* Ga2TeSe2 [Cc]: r2SCAN+rVV10 CBM effective mass 0.15 m0